[PBEsol] Cu diffusion in bulk Ir (remark: the same calculation in r2SCAN missed its lab check): energy barrier for migration of the pair formed by Cu on an Ir site and an Ir vacancy = 2.46 eV